{"compound": "NaCu2NbS4", "space_group": "Ama2", "system": "electrons", "method": "r2SCAN + SOC", "Seebeck coefficient at 600 K (doping 1e+18 per cm³) [μV/K]": -718, "Seebeck coefficient at 600 K (doping 1e+19 per cm³) [μV/K]": -520, "Seebeck coefficient at 600 K (doping 1e+20 per cm³) [μV/K]": -323, "Seebeck coefficient at 600 K (doping 1e+21 per cm³) [μV/K]": -137}
{"compound": "Ca₄BiSbO", "space_group": "I4mm, no. 107", "system": "holes", "method": "HSE06 + SOC", "Seebeck coefficient at 600 K (doping 1e+18 per cm³) [μV/K]": 484, "Seebeck coefficient at 600 K (doping 1e+19 per cm³) [μV/K]": 293, "Seebeck coefficient at 600 K (doping 1e+20 per cm³) [μV/K]": 135}
{"compound": "Bi(SO₄)F", "space_group": "C2/m, no. 12", "system": "electrons", "method": "r2SCAN + SOC", "Seebeck coefficient at 600 K (doping 1e+18 per cm³) [μV/K]": -669, "Seebeck coefficient at 600 K (doping 1e+19 per cm³) [μV/K]": -471, "Seebeck coefficient at 600 K (doping 1e+20 per cm³) [μV/K]": -277, "Seebeck coefficient at 600 K (doping 1e+21 per cm³) [μV/K]": -111}
{"compound": "LaIrO3", "space_group": "Pnma", "system": "electrons", "method": "r2SCAN + SOC", "remark": "The undoped crystal's own electrons and holes change the coefficient by 10 μV/K or more up to 10¹⁹ per cm³ at 900 K, and the second set's often at heavier doping and lower temperature too. Those values hang on the gap, and on giving electrons and holes the same relaxation time. r2SCAN usually makes a gap too narrow. HSE06 gives these bands a gap of 2.16 eV", "Seebeck coefficient at 600 K (doping 1e+18 per cm³) [μV/K]": -790, "Seebeck coefficient at 600 K (doping 1e+19 per cm³) [μV/K]": -593, "Seebeck coefficient at 600 K (doping 1e+20 per cm³) [μV/K]": -397, "Seebeck coefficient at 600 K (doping 1e+21 per cm³) [μV/K]": -214}
{"compound": "BiScO₃ (bismuth scandium oxide)", "space_group": "R3c, no. 161", "system": "holes", "method": "r2SCAN + SOC", "Seebeck coefficient at 600 K (doping 1e+18 per cm³) [μV/K]": 869, "Seebeck coefficient at 600 K (doping 1e+19 per cm³) [μV/K]": 671, "Seebeck coefficient at 600 K (doping 1e+20 per cm³) [μV/K]": 472, "Seebeck coefficient at 600 K (doping 1e+21 per cm³) [μV/K]": 273}
{"compound": "Zr₂TiO₆ (zirconium titanium oxide)", "space_group": "P4₂/mnm, no. 136", "system": "electrons", "method": "HSE06 + SOC", "Seebeck coefficient at 600 K (doping 1e+18 per cm³) [μV/K]": -818, "Seebeck coefficient at 600 K (doping 1e+19 per cm³) [μV/K]": -619, "Seebeck coefficient at 600 K (doping 1e+20 per cm³) [μV/K]": -421, "Seebeck coefficient at 600 K (doping 1e+21 per cm³) [μV/K]": -224}
{"compound": "Sr-Pt-Al compound SrPt₃Al₂", "space_group": "P6/mmm, no. 191", "system": "electrons", "method": "HSE06 + SOC", "Seebeck coefficient at 600 K (doping 1e+18 per cm³) [μV/K]": 0, "Seebeck coefficient at 600 K (doping 1e+19 per cm³) [μV/K]": 0, "Seebeck coefficient at 600 K (doping 1e+20 per cm³) [μV/K]": 0, "Seebeck coefficient at 600 K (doping 1e+21 per cm³) [μV/K]": -6}
{"compound": "TaP (tantalum phosphide)", "space_group": "I4₁md, no. 109", "system": "electrons", "method": "HSE06 + SOC", "Seebeck coefficient at 600 K (doping 1e+18 per cm³) [μV/K]": -11, "Seebeck coefficient at 600 K (doping 1e+19 per cm³) [μV/K]": -16, "Seebeck coefficient at 600 K (doping 1e+20 per cm³) [μV/K]": -65, "Seebeck coefficient at 600 K (doping 1e+21 per cm³) [μV/K]": -91}
{"compound": "GaNb3O9", "space_group": "Pmc21", "system": "holes", "method": "HSE06 + SOC", "Seebeck coefficient at 600 K (doping 1e+18 per cm³) [μV/K]": 753, "Seebeck coefficient at 600 K (doping 1e+19 per cm³) [μV/K]": 554, "Seebeck coefficient at 600 K (doping 1e+20 per cm³) [μV/K]": 356, "Seebeck coefficient at 600 K (doping 1e+21 per cm³) [μV/K]": 161}
{"compound": "SrMg₂N₂ (strontium magnesium nitride)", "space_group": "P-3m1, no. 164", "system": "electrons", "method": "r2SCAN + SOC", "Seebeck coefficient at 600 K (doping 1e+18 per cm³) [μV/K]": -618, "Seebeck coefficient at 600 K (doping 1e+19 per cm³) [μV/K]": -421, "Seebeck coefficient at 600 K (doping 1e+20 per cm³) [μV/K]": -234, "Seebeck coefficient at 600 K (doping 1e+21 per cm³) [μV/K]": -87}
{"compound": "RbCu2Br3", "space_group": "Cmcm", "system": "electrons", "method": "r2SCAN + SOC", "Seebeck coefficient at 600 K (doping 1e+18 per cm³) [μV/K]": -442, "Seebeck coefficient at 600 K (doping 1e+19 per cm³) [μV/K]": -249, "Seebeck coefficient at 600 K (doping 1e+20 per cm³) [μV/K]": -91}
{"compound": "SrCuTeF", "space_group": "P4/nmm, no. 129", "system": "electrons", "method": "r2SCAN + SOC", "Seebeck coefficient at 600 K (doping 1e+18 per cm³) [μV/K]": -478, "Seebeck coefficient at 600 K (doping 1e+19 per cm³) [μV/K]": -283, "Seebeck coefficient at 600 K (doping 1e+20 per cm³) [μV/K]": -117}
{"compound": "γ-InSe", "space_group": "R3m", "system": "holes", "method": "HSE06 + SOC", "Seebeck coefficient at 600 K (doping 1e+18 per cm³) [μV/K]": 513, "Seebeck coefficient at 600 K (doping 1e+19 per cm³) [μV/K]": 317, "Seebeck coefficient at 600 K (doping 1e+20 per cm³) [μV/K]": 140, "Seebeck coefficient at 600 K (doping 1e+21 per cm³) [μV/K]": 39}
{"compound": "Cd₄TeSe₃", "space_group": "P-43m, no. 215", "system": "electrons", "method": "HSE06 + SOC", "Seebeck coefficient at 600 K (doping 1e+18 per cm³) [μV/K]": -302, "Seebeck coefficient at 600 K (doping 1e+19 per cm³) [μV/K]": -131}
{"compound": "Li₃PS₄", "space_group": "Pmn2₁, no. 31", "system": "holes", "method": "HSE06 + SOC", "Seebeck coefficient at 600 K (doping 1e+18 per cm³) [μV/K]": 720, "Seebeck coefficient at 600 K (doping 1e+19 per cm³) [μV/K]": 522, "Seebeck coefficient at 600 K (doping 1e+20 per cm³) [μV/K]": 329, "Seebeck coefficient at 600 K (doping 1e+21 per cm³) [μV/K]": 161}
{"compound": "LiPN₂", "space_group": "I-42d, no. 122", "system": "holes", "method": "HSE06 + SOC", "Seebeck coefficient at 600 K (doping 1e+18 per cm³) [μV/K]": 753, "Seebeck coefficient at 600 K (doping 1e+19 per cm³) [μV/K]": 555, "Seebeck coefficient at 600 K (doping 1e+20 per cm³) [μV/K]": 359, "Seebeck coefficient at 600 K (doping 1e+21 per cm³) [μV/K]": 181}
{"compound": "PbAs₂O₆", "space_group": "P-31m, no. 162", "system": "electrons", "method": "HSE06 + SOC", "Seebeck coefficient at 600 K (doping 1e+18 per cm³) [μV/K]": -456, "Seebeck coefficient at 600 K (doping 1e+19 per cm³) [μV/K]": -262, "Seebeck coefficient at 600 K (doping 1e+20 per cm³) [μV/K]": -100}
{"compound": "HfTiS₆ (hafnium titanium sulfide)", "space_group": "Pm, no. 6", "system": "holes", "method": "r2SCAN + SOC", "remark": "The undoped crystal's own electrons and holes change the coefficient by 10 μV/K or more up to 10¹⁹ per cm³ at 900 K, and the second set's often at heavier doping and lower temperature too. Those values hang on the gap, and on giving electrons and holes the same relaxation time. r2SCAN usually makes a gap too narrow. HSE06 gives these bands a gap of 1.46 eV", "Seebeck coefficient at 600 K (doping 1e+18 per cm³) [μV/K]": 665, "Seebeck coefficient at 600 K (doping 1e+19 per cm³) [μV/K]": 472, "Seebeck coefficient at 600 K (doping 1e+20 per cm³) [μV/K]": 279, "Seebeck coefficient at 600 K (doping 1e+21 per cm³) [μV/K]": 117}
{"compound": "Sr(NH₂)₂", "space_group": "I4₁/amd, no. 141", "system": "holes", "method": "HSE06 + SOC", "Seebeck coefficient at 600 K (doping 1e+18 per cm³) [μV/K]": 790, "Seebeck coefficient at 600 K (doping 1e+19 per cm³) [μV/K]": 592, "Seebeck coefficient at 600 K (doping 1e+20 per cm³) [μV/K]": 394, "Seebeck coefficient at 600 K (doping 1e+21 per cm³) [μV/K]": 198}
{"compound": "UTiNb2O10", "space_group": "Fddd", "system": "electrons", "method": "r2SCAN + SOC", "remark": "The electrons are so heavy that they may hop rather than move in bands, which the calculation assumes", "Seebeck coefficient at 600 K (doping 1e+18 per cm³) [μV/K]": -833, "Seebeck coefficient at 600 K (doping 1e+19 per cm³) [μV/K]": -634, "Seebeck coefficient at 600 K (doping 1e+20 per cm³) [μV/K]": -436, "Seebeck coefficient at 600 K (doping 1e+21 per cm³) [μV/K]": -234}
{"compound": "CsK₂PdF₅ (cesium potassium palladium fluoride)", "space_group": "P4/mbm, no. 127", "system": "holes", "method": "HSE06 + SOC", "remark": "The holes are so heavy that they may hop rather than move in bands, which the calculation assumes", "Seebeck coefficient at 600 K (doping 1e+18 per cm³) [μV/K]": 839, "Seebeck coefficient at 600 K (doping 1e+19 per cm³) [μV/K]": 641, "Seebeck coefficient at 600 K (doping 1e+20 per cm³) [μV/K]": 442, "Seebeck coefficient at 600 K (doping 1e+21 per cm³) [μV/K]": 242}
{"compound": "NaHg₂O₂I", "space_group": "P6₂22, no. 180", "system": "holes", "method": "r2SCAN + SOC", "Seebeck coefficient at 600 K (doping 1e+18 per cm³) [μV/K]": 702, "Seebeck coefficient at 600 K (doping 1e+19 per cm³) [μV/K]": 504, "Seebeck coefficient at 600 K (doping 1e+20 per cm³) [μV/K]": 306, "Seebeck coefficient at 600 K (doping 1e+21 per cm³) [μV/K]": 117}
{"compound": "InF₂ (indium fluoride)", "space_group": "C2/c, no. 15", "system": "holes", "method": "HSE06 + SOC", "Seebeck coefficient at 600 K (doping 1e+18 per cm³) [μV/K]": 642, "Seebeck coefficient at 600 K (doping 1e+19 per cm³) [μV/K]": 444, "Seebeck coefficient at 600 K (doping 1e+20 per cm³) [μV/K]": 248, "Seebeck coefficient at 600 K (doping 1e+21 per cm³) [μV/K]": 72}
{"compound": "Sr2BiScO6", "space_group": "P21/c", "system": "holes", "method": "HSE06 + SOC", "Seebeck coefficient at 600 K (doping 1e+18 per cm³) [μV/K]": 850, "Seebeck coefficient at 600 K (doping 1e+19 per cm³) [μV/K]": 652, "Seebeck coefficient at 600 K (doping 1e+20 per cm³) [μV/K]": 453, "Seebeck coefficient at 600 K (doping 1e+21 per cm³) [μV/K]": 257}